Crystal	Symmetry	Case	Method	Result	experimental value
chalcopyrite CuInSe2	I-42d	Ni substituting for Cu, 1 in 8	HSE06	computed largest gap near E_F 0.536 eV; computed occupied-unoccupied gap 0.536 eV; total magnetization of the cell 1 μB; largest local magnetic moment (spin contribution) 0.929 μB	undoped CuInSe2 (I-42d): band gap 1.04 eV (298 K)
Mn5Si3-type Y5Si3	-	Ag substituting for Y (8-fold site), substitution level 1/30	SevenNet-l3i5 (machine-learned potential)	substitution energy 1.63 eV	-
Sn3TeSe3	P21/m, No. 11	-	HSE06	average DOS within approximately ±0.4 eV of the Fermi level 0.293 states/eV per atom	-
K3Ta2PbO9	P-3m1, No. 164	neutral O vacancy (next to 2 Ta), calculated in a cell of 30 atoms	PBEsol	average DOS within approximately ±0.4 eV of the Fermi level 0.001 states/eV per atom	-
BaAgSF	P4/nmm	(100) surface, 12.6 Å film	HISS	computed E_g (direct) 2.773 eV	-
Ti2Se3	R-3c	-	r2SCAN+SOC	average DOS within approximately ±0.2 eV of the Fermi level 0.593 states/eV per atom	-
YRh2Zn4	P42/mnm	-	PET-OMat-S (machine-learned potential)	lowest zone-center optical phonon frequency (negative if imaginary) 36.90 1/cm	-
TiV5	C2/m, No. 12	-	PBEsol	average volume per atom 13.5 A^3/atom	-